First-principles data

When monoclinic Pd2CoSn4 (C2/m, No. 12) is calculated with TASK, the density of states within about 0.2 eV of the Fermi level is 0.417 states/eV per atom.
We ran hybrid DFT (HSE06) on Cu4Al3 (C2/m) (remark: doubtful) and found that its energy relative to the Immm structure is 24.17 meV/atom.
When Cs2Ca2PAs (I-4m2) is calculated with DFT (PBEsol), the volume is 34.7 Å³/atom.
When trigonal LuHBrI (P-3m1, No. 164) is calculated with DFT (LDA), the theoretical smallest direct gap is 3.073 eV.